First-principles data

We ran DFT-r2SCAN on Mo4W (space group I4/m, #87) and found that its mean Bader charge (W) is -0.14 e and its mean Bader charge (Mo) is 0.03 e. When SnGaAu3 (space group C2/m, #12) is calculated with DFT-r2SCAN, the mean Bader charge (Au) is -0.51 e, the mean Bader charge (Ga) is 0.74 e and the mean Bader charge (Sn) is 0.78 e. We ran DFT-r2SCAN on ZrAgTlF6 (space group P312, #149) and found that its mean Bader charge (Tl) is 0.93 e, its mean Bader charge (Ag) is 0.81 e, its mean Bader charge (Zr) is 2.87 e and its mean Bader charge (F) is -0.77 e. We ran DFT-r2SCAN on InZnAg14 (space group Amm2, #38) and found that its mean Bader charge (Ag) is -0.04 e, its mean Bader charge (Zn) is 0.23 e and its mean Bader charge (In) is 0.40 e. We ran DFT-r2SCAN on TaSrBa2O6 (space group C2/m, #12) and found that its mean Bader charge (Ba) is 1.59 e, its mean Bader charge (Sr) is 1.59 e, its mean Bader charge (Ta) is 3.00 e and its mean Bader charge (O) is -1.30 e. We ran r2SCAN+rVV10 on C12H10AgN5O3 (space group P-1, #2) and found that its mean Bader charge (Ag) is 0.67 e, its mean Bader charge (C) is 0.17 e, its mean Bader charge (O) is -0.58 e, its mean Bader charge (N) is -0.40 e and its mean Bader charge (H) is 0.10 e. We ran DFT-r2SCAN on Mg4Ba3 (space group I4/mmm, #139) and found that its mean Bader charge (Ba) is 0.69 e and its mean Bader charge (Mg) is -0.52 e. When AlMg11Y (space group C2/m, #12) is calculated with DFT-r2SCAN, the mean Bader charge (Y) is 1.34 e, the mean Bader charge (Mg) is 0.80 e and the mean Bader charge (Al) is -5.32 e. We ran DFT-r2SCAN on Ba3AlN3 (space group P63/m) and found that its mean Bader charge (Ba) is 1.34 e, its mean Bader charge (Al) is 2.26 e and its mean Bader charge (N) is -2.09 e. When Sn4In3AuBa2 (space group P-4m2, #115) is calculated with DFT-r2SCAN, the mean Bader charge (Ba) is 1.32 e, the mean Bader charge (Au) is -0.93 e, the mean Bader charge (In) is -0.10 e and the mean Bader charge (Sn) is -0.36 e. We ran DFT-r2SCAN on LaAg3Al2 (space group P6/mmm) and found that its mean Bader charge (La) is 1.45 e, its mean Bader charge (Ag) is -1.10 e and its mean Bader charge (Al) is 0.93 e. We ran DFT-r2SCAN on GaCu2LaSi (space group P4/nmm, #129) and found that its mean Bader charge (La) is 1.53 e, its mean Bader charge (Cu) is -0.45 e, its mean Bader charge (Ga) is -0.15 e and its mean Bader charge (Si) is -0.49 e.